DFT results

With transition-state theory on rev-vdW-DF2//r²SCAN+rVV10 (no better than guessing on published processes), we obtain for the initial uptake of (benzene)(1,3-cyclohexadiene)ruthenium with no inhibitor on amorphous WO<sub>3</sub> slab model of tungsten native oxide with 4.1 OH/nm² relative to an amorphous SiO<sub>2</sub> slab with 4.1 OH/nm² (precursor pressure of 10 Pa) (remark: this method missed its lab check on sticking probabilities; first steps on ideal surfaces, not a film's selectivity; one patch of a glass that a learned potential made; the limits are for a further step that takes 1 s or no time; the slab has a lower form; this approach missed its lab check on selectivity; uptake on SiO2 may be too low; uptake on oxidised W may be too low) a lower limit of log10 of the uptake rate on oxidised W over that on SiO<sub>2</sub> at 150 °C of -7.2, a lower limit of log10 of the uptake rate on oxidised W over that on SiO<sub>2</sub> at 250 °C of -8.5, a lower limit of log10 of the uptake rate on oxidised W over that on SiO<sub>2</sub> at 350 °C of -9.0, an upper estimate of the log10 relative uptake rate, surface-oxidized W versus SiO<sub>2</sub>, at 150 °C of 6.0, an upper estimate of the log10 relative uptake rate, surface-oxidized W versus SiO<sub>2</sub>, at 250 °C of 7.9 and an upper estimate of the log10 relative uptake rate, surface-oxidized W versus SiO<sub>2</sub>, at 350 °C of 9.0.